compound & system & functional & remark & result \\
\hline
reaction IrF6* → IrF5* + F* on Si-terminated IrSi(011) (axes b < a < c) precovered with 7.6 CH3 per nm² & in-plane cell area 1.57 nm² & harmonic transition-state theory on RPBE//rev-vdW-DF2 & the layer rearranges into a higher form than its reference, and a lower one may exist; any barrier to entering the layer is left out; may be too fast, as any rise to the separated fragments isn't counted & log10 of the unblocked reaction probability per gas-surface encounter at 300 °C (no blocking by the layer) -1.7 \\
reaction MoCp2Cl2* → MoCp2Cl* + Cl* on Mo(110) precovered with 5.7 CH3 per nm² & in-plane cell area 1.75 nm² & harmonic transition-state theory on r²SCAN+rVV10//rev-vdW-DF2 & the same calculation in rev-vdW-DF2 missed its lab check on clean surfaces' barriers; any barrier to entering the layer is left out; may be too fast, as any rise to the separated fragments isn't counted & log10 of the unblocked reaction probability per gas-surface encounter at 300 °C (no blocking by the layer) 0.0 \\
MoO2Cl2* dissociation into MoOCl2* and O* on Si-terminated Mo3Si(110) with 14.8 preadsorbed H atoms per nm² & in-plane cell area 1.35 nm² & harmonic transition-state theory on rev-vdW-DF2 & this method missed its lab check on clean surfaces' barriers; the layer rearranges into a higher form than its reference, and a lower one may exist; a lower path, on which other bonds change too, may exist; may be too fast, as any rise to the separated fragments isn't counted & log10 of the unblocked reaction probability per gas-surface encounter at 300 °C (no blocking by the layer) 0.0 \\
Si3H8(ads) → SiH3SiH2SiH2(ads) + H(ads) on Si-terminated RhSi(011), MnP structure with axes b < a < c, at an F precoverage of 10.1 nm⁻² & in-plane cell area 1.58 nm² & harmonic transition-state theory on rev-vdW-DF2 & this method missed its lab check on clean surfaces' barriers; the layer has a lower arrangement that the search missed; the surface itself rearranges; counts from the reactant's rearranged layer; may include a further rebuilding of the surface; a lower path, on which other bonds change too, may exist; the barrier may be too low, as DFT didn't follow the whole path; any barrier to entering the layer is left out; DFT didn't follow the whole path & log10 of the unblocked reaction probability per gas-surface encounter at 300 °C (no blocking by the layer) 0.0 \\
conversion of adsorbed Rh(acac)3 into adsorbed Rh(CH3C(O)CHC(CH2)O)(acac)2 plus adsorbed H on Rh(211) covered beforehand with 5.6 CO per nm² & 1.78 nm² cell, acac: acetylacetonate & harmonic transition-state theory on optB88-vdW//rev-vdW-DF2 & the same calculation in rev-vdW-DF2 missed its lab check on clean surfaces' barriers; any barrier to entering the layer is left out; may be too fast, as any rise to the separated fragments isn't counted & log10 of the unblocked reaction probability per gas-surface encounter at 300 °C (no blocking by the layer) 0.0 \\
the reaction Ru(cymene)(tmm)* → Ru(cymene)* + tmm* on Ru(0001) precovered with 5.0 H per nm² & 1.59 nm² cell, cymene: p-cymene, tmm: trimethylenemethane & harmonic transition-state theory on optB88-vdW//rev-vdW-DF2 & the same calculation in rev-vdW-DF2 missed its lab check on clean surfaces' barriers; the search may have missed a lower arrangement of the layer; any barrier to entering the layer is left out; DFT didn't follow the whole path; may be too fast, as any rise to the separated fragments isn't counted & log10 of the unblocked reaction probability per gas-surface encounter at 300 °C (no blocking by the layer) 0.0 \\
reaction Al(N(CH3)2)3* → Al(N(CH3)2)2* + N(CH3)2* on Al/Sc-terminated Al3Sc(111) precovered with 3.4 N(CH3)2 per nm² & in-plane cell area 2.03 nm² & harmonic transition-state theory on rev-vdW-DF2 & this method missed its lab check on clean surfaces' barriers; the layer rearranges into a higher form than its reference, and a lower one may exist; any barrier to entering the layer is left out; may be too fast, as any rise to the separated fragments isn't counted & log10 of the unblocked reaction probability per gas-surface encounter at 300 °C (no blocking by the layer) -7.6 \\
elementary step Ir(hfac)(CO)2* → Ir(hfac)(CO)* + CO* on Al-precovered Ir(211) (4.4 Al/nm²) & 1.82 nm² cell, hfac: hexafluoroacetylacetonate & harmonic transition-state theory on optB88-vdW//rev-vdW-DF2 & the same calculation in rev-vdW-DF2 missed its lab check on clean surfaces' barriers; may be too fast, as any rise to the separated fragments isn't counted & log10 of the reaction probability per gas-surface collision at 300 °C 0.0 \\
reaction TiCpCl3* → TiCl3* + (Cp)* on Al-terminated γ-TiAl(110) precovered with 19.0 Ti per nm² & in-plane cell area 1.37 nm² & harmonic transition-state theory on optB88-vdW//rev-vdW-DF2 & the same calculation in rev-vdW-DF2 missed its lab check on clean surfaces' barriers; the barrier may be far too high, as the path may not begin at the reactant's lowest pose; the surface itself rearranges; the layer rearranges into a lower form than its reference; the path may rise further; only an estimate, as no saddle converged; may be too fast, as any rise to the separated fragments isn't counted & log10 of the reaction probability per gas-surface collision at 300 °C 0.0 \\
dissociation of adsorbed SiHCl3 into adsorbed SiCl3 and H on I-covered, Si-terminated tetragonal MoSi2(112) (5.6 I nm⁻²) & in-plane cell area 1.24 nm² & harmonic transition-state theory on RPBE//rev-vdW-DF2 & the barrier may be too high, as the path starts above the reactants' lowest state; the surface itself rearranges; the layer rearranges into a higher form than its reference, and a lower one may exist; the search may have missed a lower arrangement of the layer; may be too fast, as any rise to the separated fragments isn't counted & log10 of the unblocked reaction probability per gas-surface encounter at 300 °C (no blocking by the layer) -36.0 \\
SiH3N(CH3)2* → SiH2N(CH3)2* + H* reaction on tmm-precovered (2.1 tmm/nm²) RuSi(110) of CsCl type with Ru/Si termination & 0.97 nm² cell, tmm: trimethylenemethane & harmonic transition-state theory on RPBE//rev-vdW-DF2 & may be too fast, as any rise to the separated fragments isn't counted & log10 of the unblocked reaction probability per gas-surface encounter at 300 °C (no blocking by the layer) -2.3 \\
reaction Cu(hfac)(cod)* → Cu(cod)* + hfac* on Al-terminated θ-CuAl2(001) precovered with 15.9 Al per nm² & 1.83 nm² cell, cod: 1,5-cyclooctadiene, hfac: hexafluoroacetylacetonate & harmonic transition-state theory on rev-vdW-DF2 & this method missed its lab check on clean surfaces' barriers; the saddle has no imaginary mode on a rigid slab; may be too fast, as any rise to the separated fragments isn't counted & log10 of the reaction probability per gas-surface collision at 300 °C 0.0 \\